DFT results

Compound  Symmetry  System  Theory  Remark  Result
fluorinated monoclinic HfO2(-111) surface (18.3 F/nm²)  -  C atom (bonded to 3 H and N; one of 3 alike) of intact adsorbed NMe3, adsorbate coverage of 0.76 per nm²  PBEsol ΔSCF on r²SCAN+rVV10 geometries  its lab check passed, but had no case like this; the surface is metastable, as it has a lower form; a bond of the surface opens  binding energy E_b of the carbon 1s level with respect to the vacuum level of the surface without adsorbates (calibrated to one measured line) 291.97 eV
Ni  #225  Br_i, ferromagnetic, energetically preferred site, dissolution of Br from HBr with H2 liberated  PBEsol on rescaled RPBE geometries  not checked against measurements; the small cell strains the interstitial, raising its energy  solution energy E_sol excluding zero-point energy 6.63 eV; solution energy including RPBE zero-point energy 6.65 eV
diffusion of the interstitial H along the (11-22) twin boundary in WC-type TaN  -  -  DFT-PBEsol  not checked against measurements  segregation energy referenced to the identical defect in bulk TaN (negative values favor segregation) -1.49 eV
fully strained Si0.5Ge0.5 on Si(001)  -  Ge atom (bonded to 3 Si at 2.41 to 2.65 Å and 1 Ge at 2.45 Å; 2.1 Å from the defect's centre; 0.9 Å into the Si0.5Ge0.5 from the interface) at a Ge vacancy (charge -2; 2.1 Å into the Si0.5Ge0.5 from the interface) in a stack  r²SCAN ΔSCF on HSE06 geometries  atoms' shifts narrowly missed their lab check; one small model of the interface  E_B(Ge 2p, with defect) − E_B(Ge 2p, same atom without defect) -0.86 eV
gas-phase oxidative-addition pathway from Mo(CH2CHCHCH2)2 + H2 to MoH2(CH2CHCHCH2)2  -  -  ωB97X-D3(BJ)  -  entropy change of the reaction at 298 K and 1 bar -145.6 J/(mol K); zero-point vibrational energy contribution to the heat of reaction 21.7 kJ/mol
SiO2 on 4H-SiC(11-20)  -  Si atom (bonded to 1 H at 1.46 Å, 2 O at 1.63 to 1.64 Å and 1 C at 1.88 Å; 1.7 Å from the defect's centre; 0.7 Å into the amorphous SiO2 from the interface) at an O vacancy (charge +2; 1.7 Å into the amorphous SiO2 from the interface) in a stack  PBEsol ΔSCF on HSE06 geometries  atoms' shifts narrowly missed their lab check; one small model of the interface; a bond of the stack has broken; a final state kept from drawing electrons into an empty level; the frozen core made Si's shifts 12% too large in test molecules  E_B(Si 2p, with defect) − E_B(Si 2p, same atom without defect) 0.45 eV; initial-state Si 2p binding energy shift relative to the same atom in the defect-free structure 0.55 eV; final-state component of the Si 2p CLS vs. the same atom in the defect-free cell -0.10 eV
fluorinated monoclinic HfO2(-111), with 18.3 F per nm²  -  reaction Hf(HCOO)* + F* + HCOOH(g) → Hf(HCOO)2* + HF(g) at a top Hf atom (originally bonded to 6 F; already out on the surface, 6.3 Å from its lattice site), in a rebuilt form of the surface, 1.31 nm² cell  r²SCAN+rVV10  not checked against measurements; includes a rearrangement of the surface; the surface has many rebuilt forms, and lower ones may exist; the surface is metastable, as it has a lower form  reaction energy of the ligand's uptake -0.42 eV
the first transition state in the aqueous cleavage of the Sn-O bond of SnF3-OSi(OH)3 (a cluster model of a silicate of Sn) by H3PO4  -  3 further explicit waters, etchant at 1 mol/L, a path on which the metal first binds the new group; at this point: Sn-O forms  B3LYP-D4/C-PCM  -  interatomic distance r(Sn-O) for the bond to the departing group 1.981 Å; magnitude of the imaginary wavenumber 84 cm-1; tin–oxygen separation along the forming bond 2.707 Å; angle between the forming bond and the leaving-group bond 83 deg
bare Rh(111)  -  band of the antisymmetric deformation of CH3 bonded to In (4 modes per cell) at the reacting site after the step InMe3 → InMe2* + Me*, 1.0 nm² cell  rev-vdW-DF2  not checked against measurements; the product may have lower forms  IR intensity per cell from the dynamic dipole normal to the surface 0.2 km/mol
otherwise clean Si0.25Ge0.75(001)-2×1  -  band of the Si-H stretch of SiH bonded to two Ge and Si (one mode per cell) at the reacting site before the step Cl* + H* → HCl(g) (at neighbouring atoms of two dimers in one row (Si-Cl and Si-H)), simulation cell of 2.5 nm²  DFT-PBEsol  -  d_avg of the bonds involved in the stretching mode 1.505 Å
Ge(111), with one H on each top Ge atom  -  etch step (*Ge)SiI3 → *GeI + SiI2(g) (SiI2 leaving), 1.25 nm² cell  transition-state theory on r²SCAN+rVV10  this method missed its lab check on barriers; the products lie above the transition state  log10 of the first-order rate constant (s⁻¹) for crossing the reaction barrier at 25 °C -11.6; log10 of the first-order rate constant (s⁻¹) for crossing the reaction barrier at 250 °C -1.0; log10 of the first-order rate constant (s⁻¹) for crossing the reaction barrier at 600 °C 4.7
the reaction Mo(C6H6)(CO)3* → Mo(cyclo[CCHCHCHCHCH])(CO)3* + H* on Mo(110) precovered with 11.4 H per nm²  -  1.75 nm² cell  rev-vdW-DF2  this method missed its lab check on clean surfaces' barriers; the barrier may be too high, as the path starts above the reactants' lowest state; it binds differently on the clean surface  transition-state destabilisation relative to the clean surface, both energies referenced to the gas (positive = less stable) 1.98 eV
Si-site Ni at the commensurate tetragonal WSi2(110)/TiN(111) heterointerface, Ti-terminated on the TiN side  -  interfacial solute density of one atom per 0.71 nm², 4:9 surface cells in coincidence at 0.2°, TiN side strained by 1.2% and 0.4%  RPBE  the same calculation in r2SCAN missed its lab check; an idealized interface, with no sites tried inside the TiN; the conductor would break within itself first  Δ(2γ_int) per solute atom in the Rice-Wang model, solute on the WSi2 fracture surface (negative = embrittling) -0.68 eV
antipolar ZrO2 (orthorhombic, Pbca, No. 61) with site occupancies of 3.12% Al (cation) and 1.56% H (anion)  -  stress-free, Zr31AlO63H SQS supercell, one configuration  HSE06 on r²SCAN+rVV10 geometries  not checked against measurements  energy difference from the polar Pca2_1 phase, E − E(Pca2_1) 2.1 meV per formula unit
interstitial O in a TiN(001)/a-Al2O3/TiN(001) stack  -  N = 8.6×10¹³ cm⁻², inside the electrode at 2.1 Å from interface 1  DFT-HSE06  one site in one model; the defect moves or rebonds away from this site; includes a wider rearrangement of the stack; its own relaxation would lower it; not checked against measurements  defect formation energy at the electrode Fermi level, referenced to O2 molecules -0.23 eV
quartz (O2Si)  #154  (S_O + O_i) complex, charge +1, spin 1/2, about C1 symmetry, nucleus: O with 2 Si at 1.62 Å, 3.07 Å from the atom with the most spin  DFT-HSE06  -  a_iso(¹⁷O) -12.3 MHz; ¹⁷O dipolar hyperfine coupling T (A∥ = a_iso + 2T) -3.01 MHz; oxygen-17 quadrupole coupling constant (QCC) -5.25 MHz; η_Q 0.36; net unpaired spin inside the atomic Voronoi polyhedron 0.023 electrons; l = 0 projected spin population in the atom's PAW sphere 0.002 electrons
Ge4Se3S  P-1  interstitial Pt, an ordered alloy, with the pure elements as reservoirs  rev-vdW-DF2 with HSE06 band edges  a lower state may be missing; not checked against measurements  defect formation energy E^f for a mid-gap Fermi level 0.28 eV; stable charge state q at midgap E_F 0.00 e
elementary step CHN(CH)CHCHN* → CHN(C)CHCHN* + H* at the Co/Si-terminated (110) surface of CoSi2  -  -  r²SCAN+rVV10//rev-vdW-DF2  not checked against measurements; the surface itself rearranges  reaction energy for separately adsorbed reactants and products 0.05 eV
intermediate in the aqueous cleavage of the Si-C bond of Si(OH)3-CH3 (a cluster model of a low-k organosilicate) by HF2⁻  -  6 further explicit waters, etchant at 1 mol/L, associative path; at this point: adduct  B3LYP-D4/C-PCM  -  interatomic distance r(Si-C) for the bond to the departing group 1.872 Å; interatomic distance between Si and F in the new bond 1.748 Å; new bond–leaving group bond angle 93 deg
In-Zn-O in the amorphous phase (In:Zn at. ratio 5:1)  -  O atom (bonded to 2 In and 2 Zn; 3.20 Å from the defect) at interstitial H (charge +1; as a hydroxyl; nearest metals Zn at 2.5 Å, Zn at 2.5 Å, In at 2.7 Å, In at 2.7 Å and In at 2.8 Å)  DFT-r2SCAN  not checked against measurements; a learned potential made the glass; without the cell's charged background, about 0.2 eV higher per unit of positive charge; with the core hole its sign may differ  initial-state contribution to the O 1s binding energy shift from the average over O atoms in the defect-free film 0.55 eV; initial-state O 1s core-level binding energy shift relative to the same atom in the defect-free structure 0.03 eV
heterogeneous reaction MoF6(gas) + 2 SiCl4(gas) + 7 H2(gas) → MoSi2(solid) + 8 HCl(gas) + 6 HF(gas)  -  -  RPBE//rev-vdW-DF2  this method missed its lab check, putting depositions too far uphill  E_elec(products) − E_elec(reactants) 5.24 eV; thermodynamic driving force as ΔG of reaction at 200 °C, each gas at 1 bar 2.50 eV; thermodynamic driving force as ΔG of reaction at 300 °C, each gas at 1 bar 1.85 eV; thermodynamic driving force as ΔG of reaction at 400 °C, each gas at 1 bar 1.21 eV
interstitial O2 in amorphous Ga-Zn-O (Ga:Zn = 1:2)  -  charge 0, as a triplet O2 molecule, with O bonded to Zn at 2.46 Å, and O bonded to Zn at 2.36 Å  DFT-r2SCAN  a learned potential made the glass  internuclear separation of the bonded O–O pair 1.218 Å; highest harmonic vibrational frequency of the defect atoms (host fixed) 1488 cm-1; average partial charge of that oxygen from Bader analysis -0.08 e
Ga-Zn-O in the amorphous phase (Ga:Zn at. ratio 2:1)  -  Zn atom (bonded to 4 O at 1.91 to 2.18 Å), no defects, quench #6  HSE06 on r²SCAN geometries  such values missed their lab check; a learned potential made the glass  electric quadrupole interaction constant C_Q(⁶⁷Zn) 50.6 MHz
O vacancy close to the GaN(0001)/HfO2 interface  -  0.8 Å deep in a-HfO2 on Ga-face GaN (0001), interface 1, 1 Ga + 2 Hf neighbours  TASK  one site in one model; shallow levels aren't counted; includes a wider rearrangement of the stack; a lower structure may be missing  equilibrium charge state with E_F = E_VBM of GaN 2 e; equilibrium charge state with E_F at the conduction band edge of GaN 0.00 e
entrance-channel complex of the gas-phase PtF6 + N2H4 → Pt(NH2NH)F5 + HF protolysis  -  spin triplet  PBE0-D3(BJ)//ωB97X-D3(BJ)  not checked against measurements; strong spin-orbit coupling is left out  enthalpy minus the summed enthalpies of the isolated reactants, all at 298 K -323.8 kJ/mol
GaP  #216  pure shear stress on the (111) plane in the [11-2] direction  DFT-r2SCAN  -  τ_true(γ = 42%) 8.34 GPa; τ_true(γ = 45.5%) 8.26 GPa; τ_true(γ = 49%) 8.20 GPa; τ_true(γ = 52.5%) 7.90 GPa
AlGa3P4  #215  Ce_Al, atomically ordered alloy, each species in equilibrium with its pure elemental phase  DFT-HSE06  a hybrid suits this metal reservoir poorly; not checked against measurements  defect formation energy E^f for a mid-gap Fermi level 0.31 eV; stable charge state q at midgap E_F 0.00 e; defect formation energy ΔH_D,q (q = 0, E_F = E_V) 0.31 eV
PbSnSSe monolayer of the SnS structure type whose top side carries Sn and Se and whose bottom side carries Pb and S  -  structure relaxed starting from a polar configuration  DFT-r2SCAN  not checked against measurements  Z_eff per metal atom over its polar displacement 4.6 e
Sn occupying Ti sites at the (113) twin plane in C54 TiSi2  -  solute coverage 2.79 nm⁻², axes a < b < c  DFT-r2SCAN  -  minimum Sn–Si separation 2.72 Å; minimum Sn–Ti separation 2.80 Å; Bader charge of the Sn solute 0.13 e; change in grain boundary normal expansion with respect to the clean boundary 0.21 Å
the second intermediate in the aqueous cleavage of the Ge-O bond of Ge(OH)3-OGe(OH)3 (a cluster model of GeO2) by acid hydrolysis with H3O⁺  -  4 further explicit waters, etchant at 1 mol/L, associative path; at this point: adduct  B3LYP-D4/C-PCM  -  interatomic distance r(Ge-O) for the bond to the departing group 1.996 Å
a single V adatom on Ir(111)  -  -  transition-state theory on RPBE with r²SCAN+rVV10's prefactor  the same calculation in r2SCAN+rVV10 missed its lab check on barriers  Γ_hop per path in the easiest direction at 25 °C 36000 s⁻¹; Γ_hop per path in the easiest direction at 100 °C 1.6e+06 s⁻¹; Γ_hop per path in the easiest direction at 250 °C 1.3e+08 s⁻¹; Γ_hop per path in the easiest direction at 400 °C 1.4e+09 s⁻¹
β-Si3N4(0001) with 6.0 F and 6.0 NH per nm²  -  etch step (*N)2SiF2 + CH3F(g) → (*N)SiF3 + *N(CH3) (CH3F breaking the Si-N back bond; once the site has reacted with 1 HF; the site also has a dative bond to *NH2), 1.50 nm² cell  r²SCAN+rVV10  this method missed its lab check on barriers  activation energy from the adsorbed state 2.34 eV; barrier height relative to the separated reactants 2.04 eV; energy barrier for the reverse reaction 1.89 eV; overall forward barrier (maximum energy rise between any two states in reaction order) 2.34 eV